pristine W(110) after an uptake of 28.3 H atoms nm⁻², recoil ejection of WH from the surface, kick along the outward normal to the group WH as a whole, which has 10 W-W and 4 W-H bonds to the surface and whose W lies 1.73 Å below the highest atom, 0.85 nm² cell at 0 K, one trajectory after a recoil of 11.28 eV, the departing fragment being the kicked atoms with any ligands that hung on them, less any that have broken away | r2SCAN molecular dynamics | height of the departing fragment above its starting position at 178.2 fs: 3.50 Å | height of the departing fragment above its starting position at 249.14 fs: 4.00 Å | height of the departing fragment above its starting position at 332.56 fs: 4.51 Å | height of the departing fragment above its starting position at 420.19 fs: 5.01 Å